Computed values

perovskite SrHfO3 with 6 Sn for Hf in 8 formula units, one quasi-random cell, stress-free, space group P-1, pseudocubic axes a ≤ b ≤ c by r²SCAN+rVV10 (remark: not checked against measurements) -> a-axis length 4.041 angstrom, lattice constant b 4.047 angstrom, lattice constant c 4.054 angstrom, V/Z 66.30 Å^3, mean octahedron–anion–octahedron bond angle 158.3 °, maximum deviation of the cell angles from 90° 0.1 °
ordered Ga0.5Al0.5Sb (P-4m2, no. 115), silver substituting for gallium (Ag_{Ga}), ordered alloy by r²SCAN+rVV10 (remark: the spin is unsure) -> number of unpaired electrons per defect of charge 0 0.0, number of unpaired electrons per defect of charge -1 1, number of unpaired electrons per defect of charge -2 0.0, Ag site-projected magnetic moment inside the PAW augmentation sphere, defect charge -1 0.07 μB
baddeleyite-type HfO2, titanium–lithium complex (Ti_{Hf}–Li_{i}), charge +1, atom: Li with 5 O at 1.84 to 2.13 Å, 1 Ti at 2.37 Å and 2 Hf at 2.65 to 2.84 Å, part of the defect by PBEsol ΔSCF on r²SCAN geometries (remark: such values missed their lab check, which had only other elements) -> Li 1s core-level binding energy shift relative to substitutional Li on the Hf site in charge state -3 0.84 eV
transfer of one iodine atom from ScI3* to the surface, leaving ScI2*, on Al/Sc-terminated Al3Sc(111) at an initial coverage of 16.4 Al* per nm², 1.16 nm² surface supercell by r²SCAN+rVV10//rev-vdW-DF2 (remark: the same calculation in rev-vdW-DF2 missed its lab check on clean surfaces' barriers; the barrier may be too high, as the path starts above the reactants' lowest state; the saddle has no imaginary mode on a rigid slab; the surface itself rearranges; the saddle is mainly another motion than the bond's breaking) -> ETS relative to the gas-phase reactant -2.29 eV, transition-state destabilisation relative to the clean surface, both energies referenced to the gas (positive = less stable) 0.67 eV
antipolar orthorhombic (Pbca) ZrO2 doped with 6.25 cat.% Mg, charge-compensated by oxygen vacancies on 3.12% of the O sites, coherent with the (111) plane of the polar phase at -2% biaxial strain, in its own most stable orientation, one SQS supercell (Zr30Mg2O62) by r²SCAN+rVV10 (remark: not checked against measurements) -> minimum pseudocubic lattice parameter 5.025 angstrom, bpc (apc ≤ bpc ≤ cpc) 5.086 angstrom, length of the longest pseudocubic cell edge 5.191 angstrom
gas-phase protolysis Ir(acac)3 + HI → Ir(acac)2I + Hacac, Hacac: acetylacetone (enol), acac: acetylacetonate by ωB97X-D3(BJ) -> ΔS_rxn at 298 K and 1 bar 54.9 J/(mol K), ZPE contribution to the enthalpy of reaction 10.6 kJ/mol
GaInZnO4 (R3m, no. 160), phosphorus substituting for zinc (P_{Zn}), ordered approximant, net defect charge +3 e, 1×10²⁶ defects/m³, e-ph scattering omitted by PBEsol (partly with r²SCAN force constants) + T-matrix and Boltzmann transport (remark: the same calculation in r2SCAN missed its lab check on dopants that give free carriers; the defect's scattering is probably a little low; the real, disordered material conducts heat much less well) -> mean defect scattering rate of 0.5 THz phonons 0.084 ns⁻¹, mean defect scattering rate of 1 THz phonons 1.7 ns⁻¹
a single Si adatom on Cu(110) by r²SCAN+rVV10 (remark: not checked against measurements) -> Ead, free-atom reference (negative for exothermic adsorption) -5.287 eV
α-cristobalite SiO2(101) surface with 4.9 single silanol groups per nm², band of the O-H stretch of hydrogen-bonded OH bonded to Si (one mode per cell) at the reacting site after the step O-Ru(C5H5)* + HCOOH → O-Ru(O2CH)* + CpH (earlier: RuCp2 binds at O-H and loses Cp as CpH), 1.6 nm² supercell by GGA-PBEsol (remark: not checked against measurements; the product may have lower forms) -> infrared intensity per cell for polarization perpendicular to the surface 220 km/mol
Ti(cyclo[CCHCHCHCH])(N(CH3)2)3 adsorbed on Si/Ti-terminated C54-TiSi2(131) (axes a < b < c) by RPBE//rev-vdW-DF2 (remark: the same calculation in rev-vdW-DF2 missed its lab check; an adsorbate's ring lies on the surface, and has nearly left its metal; some starts fell apart, so it may be short-lived) -> reaction energy to form it from solid titanium and gaseous CH4, NH3 and H2 12.06 eV
amorphous In-Zn oxide (In:Zn = 5:1), O atom (bonded to 3 In; to 4 In without the defect; 1.37 Å from the defect) at interstitial H (charge -1; as a hydroxyl; nearest metals Zn at 2.4 Å, In at 2.6 Å, In at 2.6 Å, In at 2.7 Å and In at 2.9 Å) by r²SCAN (remark: not checked against measurements; a learned potential made the glass; metals trap two of the electrons, and in HSE06 such forms are almost never as stable as charge +1; includes a lasting rearrangement of the glass; without the cell's charged background, about 0.2 eV higher per unit of positive charge; with the core hole its sign may differ) -> initial-state O 1s core-level binding energy shift relative to the O average in the defect-free film -0.37 eV, initial-state chemical shift of the O 1s XPS binding energy from the same atom's defect-free value -0.19 eV
4H-SiC (P63mc, no. 186), magnesium–titanium complex (Mg_{Si}–Ti_{Si}), kk configuration on Si sites, total magnetic moment 2 μ_B for q = 0 and 1 μ_B for q = -1 by DD-r²SCAN (remark: the spin is unsure) -> (0/-1) charge transition level above the VBM 0.77 eV, (0/-1) charge transition level below the CBM 2.73 eV
gas-phase protolysis MoH2Cp2 + (CH3)2NNH2 → MoH(CH3N(CH3)NH)Cp2 + H2 by ωB97X-D3(BJ) -> entropy change from separated reactants to the transition state on the singlet potential energy surface at 298 K and 1 bar -181.2 J/(mol K), zero-point energy of the singlet transition state relative to the separated reactants -7.1 kJ/mol
RuSi (Pm-3m, no. 221), I bound to the Ru vacancy, I neighbouring 8 Si and 6 Ru, vacancy creation included, I from HI precursor giving off H2, Ru removed to its elemental phase by r²SCAN (remark: not checked against measurements) -> solution energy without ZPE correction 9.69 eV, heat of solution with zero-point correction 9.70 eV
hydrogenated amorphous SiCN with 21 atomic percent hydrogen (simulated as Si46N32C26H28), reaction Si-C + HCl → Si-Cl + H-C of one molecule with one Si-C bond, at one 1.96 Å bond picked for a low transition state and as typical, with the attacked Si bonded to 2 N and 2 C, and the leaving C to 1 H and 3 Si at angles of 106°, 114° and 120° to the bond, before the molecule comes by r²SCAN+rVV10 (remark: the glass is a bond-switching model) -> net charge on the attacked Si by Bader partitioning 2.86 e, net atomic charge of the leaving C from Bader analysis -1.97 e
SiH3N(CH3)2 adsorbed on Ni/Si-terminated NiSi(111) precovered with 2.6 PF3 per nm², 1.16 nm² cell by optB88-vdW//rev-vdW-DF2 (remark: the same calculation in rev-vdW-DF2 missed its lab check on clean surfaces; the layer rearranges into a higher form than its reference, and a lower one may exist; an adsorbed state may be short-lived; it may split as it lands; it binds differently on the clean surface) -> change in adsorption energy relative to the clean surface (positive = weaker binding) 0.04 eV
interstitial H near the interface of pseudomorphic In0.5Ga0.5As on InP(001), 8.9 Å into the In0.5Ga0.5As from interface 1, bonded to 1 As at charge +1, bonded to 1 Ga at charge -1 by TASK (remark: one site in one model; the same calculation in HSE06 missed its lab check) -> Hubbard U of the defect level, U_eff, with q = 0 as the middle charge state -0.76 eV
zincblende GaAs (F-43m, no. 216), sodium substituting for gallium (Na_{Ga}), lowest-energy structure taken separately for each charge by r²SCAN -> (-1/-2) charge transition level above the VBM 0.35 eV, pressure coefficient of the (-1/-2) transition level relative to the valence band maximum 8 meV/GPa, shift per unit pressure of the (-1/-2) trap depth measured from the conduction band edge, EC − ET 103 meV/GPa
Re (P63/mmc, no. 194), isolated [0001] wire in vacuum, 1.25 nm in diameter,, 37 atoms/cell by r²SCAN (remark: this method missed its lab check on elements' work functions) -> work function 4.57 eV
Ge(100)-(2×1), with one H on each dimer atom, after replacing 6.3 H per nm² by F, 1.28 nm² cell by r²SCAN+rVV10 (remark: this method missed its lab check on level shifts) -> ΔV_vac relative to the unmodified surface, referenced to the bulk-like potential in the slab interior 2.41 eV
SiH2CH3 on tetragonal MoSi2(112), Si-terminated, precovered with (CH3)3CN (2.4 nm⁻²), 1.65 nm² surface supercell by RPBE//rev-vdW-DF2 (remark: the same calculation in rev-vdW-DF2 missed its lab check on clean surfaces) -> formation energy relative to CH4(g), SiH4(g) and H2(g) 0.92 eV
intermediate in the aqueous oxidation of the Si-H bond of SiH2(SiH3)-H (a cluster model of silicon) by H2O2 with F⁻, 3 further explicit waters, etchant at 1 mol/L, its parts already together, multistep oxidation; at this point: adduct by ωB97M-V/SMD//B3LYP-D4 -> Si(central)–H(leaving) Wiberg index 0.81, central Si atomic charge (IAO) 0.49 e, IAO atomic charge on the departing H atom -0.26 e, WBI(Si–F, new bond) 0.20
zincblende InP (F-43m, no. 216), barium substituting for indium (Ba_{In}), defect charge of -1 by r²SCAN (remark: rough, as an atom is too loosely held to be harmonic; its structure depends on the supercell's size) -> smallest eigenvalue of the on-site force-constant matrix of Ba 6.5 eV/Å², intermediate principal on-site spring constant k_mid of barium 6.7 eV/Å², largest eigenvalue of the on-site force-constant matrix of Ba 6.7 eV/Å²
a-Ga-Zn-O (cation ratio Ga:Zn = 1:2), O atom (bonded to 4 Zn; 3.53 Å from the defect) at an O vacancy (charge +2; the missing O was bonded to 2 Ga and 2 Zn; nearest metals Zn at 2.1 Å, Ga at 2.5 Å, Ga at 2.6 Å, Ga at 2.6 Å and Zn at 2.7 Å) by HSE06 on r²SCAN geometries (remark: such values missed their lab check; a learned potential made the glass) -> C_Q (e²qQ/h) of ¹⁷O 2.23 MHz